Calculated properties

formula	space group	case	theory	remark	result
WTiIr2O8	Immm, orthorhombic	neutral interstitial H (H_i), vs. pure elements, 24 atoms/cell	r2SCAN	-	ΔEf 0.09 eV
ordered Sn0.5Si0.5O2	C2221, orthorhombic	neutral interstitial O (O_i), calculated in a cell of 24 atoms	r2SCAN	-	maximum host-atom displacement 1.024 Å
AlTaO4	C2/m	(100) surface, 5.8 Å film	PBE	doubtful: it includes the strain energy of another functional's geometry	surface formation energy 0.64 J m⁻²
CsRbPt3S4	Fmm2	-	PET-OMat-S (machine-learned potential)	-	S-wave velocity of the polycrystalline material 1.052 km/s; Debye temperature (elastic) 116.3 K
Fe2Ni	Immm, orthorhombic	-	r2SCAN	-	N(E) within ~0.2 eV of EF 0.651 states/eV per atom; mean Fermi velocity ⟨vF⟩ 3.956 10⁵ m/s; spin polarization near the Fermi level -61.17 %; maximum site-projected spin moment 2.872 μB
(111)-oriented Co3Fe surface	Pm-3m, cubic	film thickness 6.0 Å	PBE	-	magnetic moment 1.87 μB/atom
GeSb2STe3	R3m, rhombohedral	-	LDA	-	C44 40.86 GPa; isotropic Poisson ratio (VRH) 0.248
Ti2Pt2GeSi	R3m	(11-20) surface, 10.4 Å film	r2SCANh	-	EA 3.92 eV
CdZn2O3	P3m1, trigonal	-	PBE	doubtful: the gap is so narrow that the bands may be crossed or inverted	computed bandgap energy 0.08 eV
Sb4S3Se3	Pmn21	sheet, 1 layer	r2SCAN+D3(BJ)	-	cleaving energy 0.49 J m⁻²
L21 CrCo2Al	-	-	PET-OMat-S (machine-learned potential)	-	volume per atom 11.6 A^3/atom
ordered Sc0.6Al0.4N	C2/m, monoclinic	-	PET-MAD-S 1.6 (machine-learned potential)	-	G_VRH 172.9 GPa; polycrystalline Young's modulus (Hill) 408.1 GPa
(010)-oriented GeSc2SeTe3 surface	Imm2, orthorhombic	film thickness 5.7 Å	LDA	-	EA 4.46 eV
MoSTe	P-3m1	-	PBE+D3(BJ)	-	formation energy -0.57 eV per atom
In2PN	P-4m2, tetragonal	neutral vacancy on the P sublattice (V_P), calculated in a cell of 32 atoms	r2SCAN	-	maximum site-projected spin moment 0.056 μB
(11-20)-oriented LiMgH3 surface	R3c, rhombohedral	film thickness 9.9 Å	revPBE	doubtful: it includes the strain energy of another functional's geometry	surface formation energy 0.51 J m⁻²
Ga2SeS	P3m1	-	PBE+D3(BJ)	-	lattice parameter a 3.695 Å; c lattice constant 15.63 Å
TaAsP	-	(100)-oriented slab, ~12 Å thick, indexed on the ordered crystal's axes, outermost As replaced by Bi	HSE03	-	computed bandgap energy 0.00 eV
Ti3SiO8	Immm, orthorhombic	-	r2SCAN	-	volume per atom 9.8 A^3/atom
LiS	P-62m	-	PBEsol	-	volume per atom 16.5 A^3/atom
GaAl2N3	P3m1	(11-20) surface, 7.8 Å film	PBEsol	-	EA 3.58 eV
zinc-blende tin monocarbide	-	-	vdW-DF-cx	-	G_VRH 80.05 GPa; polycrystalline Young's modulus (Hill) 194.9 GPa; C11 186.5 GPa; C12 79.34 GPa; C44 104.8 GPa; isotropic Poisson ratio (VRH) 0.218
CrZrO3	Pnma, orthorhombic	N replacing O (N_O) (2-fold site), dopant: N, 8.33%	PBE+U	not the ground state	net μ_spin per cell 15 μB; maximum site-projected spin moment 3.616 μB
In3AsSb2	I-4m2	-	PBEsol	-	volume per atom 32.5 A^3/atom
Bi2OS2	P4/nmm	sheet, 1 layer	PET-OMAD-S+D3(BJ) (machine-learned potential)	-	cleaving energy 0.92 J m⁻²
KNa2SbS4	I-42m, tetragonal	-	HSE06@PBE	-	computed bandgap energy 3.07 eV
In3PAsSb	Imm2, orthorhombic	-	PBE	-	bulk modulus K 47 GPa
MoTaTe4	P-6m2, hexagonal	-	r2SCAN+rVV10	doubtful: the average over energy may be far from the value at the Fermi level itself, and can even change the other way	N(E) within ~0.4 eV of EF 0.405 states/eV per atom
Ti4InC2Sb	P-6m2, hexagonal	-	PET-MAD-S 1.6 (machine-learned potential)	-	G_VRH 84.94 GPa; polycrystalline Young's modulus (Hill) 208.3 GPa; C11 236.5 GPa; C12 76.54 GPa; C13 62.91 GPa; C33 264.4 GPa
HfZrTa2S8	P2/m	neutral Zr-on-Ta antisite (site 2 of 2), 24-atom cell	PBE+D3(BJ)	-	avg. 1NN radial relaxation around the defect (+ outward, − inward) 0.061 Å; maximum host-atom displacement 0.069 Å
Fe2P-type Pd2Ge	-	-	AM05	-	volume per atom 14.7 A^3/atom
Sb3GaSe4Te2	Cm	sheet, 2 layers	LDA	-	cleaving energy 0.28 J m⁻²